Simulation summary

r²SCAN with HSE06 band edges predicts that the ZrGa/zinc telluride (001) interface (remark: this method failed its lab check) has an n-SBH of 1.45 eV and a p-SBH of 0.51 eV.
r²SCAN with HSE06 band edges gives the NiRu/a-Al2O3 interface (remark: a learned potential made the glass; doubtful) a p-SBH of 3.905 eV.
r²SCAN+rVV10 with HSE06 band edges predicts that a film of tetragonal copper gallium diselenide (110) on perovskite gadolinium orthogallate (001) (remark: 4f levels left out) has a band offset VBM(film) − VBM(substrate) of 2.80 eV and a band offset CBM(film) − CBM(substrate) of -1.66 eV.
r²SCAN+rVV10 predicts that rhombohedral bismuth(0001)/gallium selenide (0001) (P6_3/mmc) (remark: this method failed a lab check: work of separation) has a W_sep of 0.23 J/m2.
r²SCAN+rVV10 gives hexagonal AuSn(10-11)/rhombohedral KPrTe2(10-14) a minimum atom–atom distance between film and substrate of 2.73 Å and an interfacial dipole energy of 0.91 eV.
r²SCAN gives the lead/AlGaSb2(110) interface an interface energy of 0.49 J/m2.
r²SCAN gives Ga in place of Ge or Si at the interface of Si0.5Ge0.5 on Si(110) (1.19×10¹⁴ per cm²) (remark: the alloy is an ordered stand-in) an energy on the substitutional site in the interior of Si relative to the main interface site of 0.25 eV, an energy on the substitutional site in the fifth atomic layer of Si relative to the main interface site of 0.25 eV, a substitutional impurity energy in the third atomic plane of silicon, referenced to the principal interface site of 0.22 eV, an energy with respect to the main interfacial site when replacing Si in the first atomic layer of silicon of 0.11 eV, a relative energy when substituting for Ge in the first Si0.5Ge0.5 atomic layer (main interface site = 0) of 0.05 eV and a relative energy when substituting for Si in the first Si0.5Ge0.5 atomic layer (main interface site = 0) of 0.07 eV.
r²SCAN+rVV10 predicts that cubic lutetium oxide (110)/fcc silver(110) (remark: an idealized interface; this method failed its lab check) has an inverse areal capacitance of the interface with ions held fixed of 1.0 m²/F and a clamped-ion EOT penalty of 0.3 Å.
r²SCAN+rVV10 gives WSeTe on PdS2 a binding energy per unit area of 16.97 meV/Å², a d_interlayer of 3.503 Å and an interface dipole potential step of -0.087 eV.
r²SCAN+rVV10 predicts that rhombohedral gallium oxide (10-11)/tetragonal manganese(II) fluoride (100) has a W_sep of 0.76 J/m2, a minimum atom–atom distance between film and substrate of 1.94 Å and an interfacial dipole energy of 0.53 eV.
r²SCAN+rVV10 gives tetragonal hafnium oxide (100)/cubic gallium nitride (110) a W_sep of 1.93 J/m2, a minimum atom–atom distance between film and substrate of 1.87 Å and an interfacial dipole energy of -0.93 eV.
r²SCAN+rVV10 predicts that Cu(111) on BAs(110) (zinc blende structure) (remark: this method failed its lab check) has a W_sep of 2.11 J/m2, a work of adhesion (capped at twice the metal surface energy) of 2.11 J/m2 and a wetting angle θ of 82 deg.
r²SCAN+rVV10 with HSE06 band edges gives R-3c Cr2O3(0001) on P-3m1 BaMg2Sb2(0001) a band offset VBM(film) − VBM(substrate) of -2.42 eV and a band offset CBM(film) − CBM(substrate) of 0.95 eV.
dielectric-dependent PBE0 gives the a-Si0.9Ta0.1O1.76N0.2/indium arsenide interface (remark: a learned potential made the glass; this method failed its lab check) a calculated insulator bandgap Eg of 8.014 eV.
r²SCAN+rVV10 predicts that hexagonal La10Si8O3(10-10)/rhombohedral lithium cobalt oxide (0001) (remark: this method failed a lab check: work of separation) has a W_sep of 1.33 J/m2.
dielectric-dependent PBE0 predicts that the a-Y0.9Ge0.1O1.55/4H-SiC interface (remark: a learned potential made the glass) has a calculated insulator bandgap Eg of 5.668 eV.
r²SCAN+rVV10 gives rock-salt terbium arsenide (100)/cubic cadmium telluride (100) a minimum atom–atom distance between film and substrate of 2.64 Å and an interfacial dipole energy of -0.61 eV.
r²SCAN+rVV10 with HSE06 band edges gives the trigonal platinum diselenide (0001)/antifluorite lithium oxide (111) interface (remark: this method failed a lab check: a barrier's change between two metals on one substrate) an n-SBH of 5.67 eV and a p-SBH of 1.00 eV.
r²SCAN+rVV10 with HSE06 band edges predicts that C2/c Al2Ge2O7(100) on C2/c Lu2SiO5(11-1) has a band offset VBM(film) − VBM(substrate) of -1.17 eV and a band offset CBM(film) − CBM(substrate) of -2.03 eV.
r²SCAN predicts that the diyttrium carbide/β-Ga2O3(001) interface has an interface energy of -5.92 J/m2.
r²SCAN+rVV10 predicts that Fd-3m Ti2C(111) on P63/mmc Ti2AlN(0001) has a W_sep of 6.07 J/m2, a minimum atom–atom distance between film and substrate of 2.12 Å and a contact potential Vc of 0.33 eV.
r²SCAN+rVV10 with HSE06 band edges gives Os(0001) on Y2SiO5(−111) (X2 oxyorthosilicate structure) an n-SBH of 3.38 eV.
r²SCAN+rVV10 predicts that tetragonal strontium peroxide (001)/cubic Ca3SnO(100) has a W_sep of 0.69 J/m2, a minimum atom–atom distance between film and substrate of 2.28 Å and an interfacial dipole energy of -0.11 eV.
r²SCAN+rVV10 predicts that trigonal Ni2In3(10-10)/tetragonal BaAu2O4(110) (remark: this method failed a lab check: work of separation) has a W_sep of 2.61 J/m2.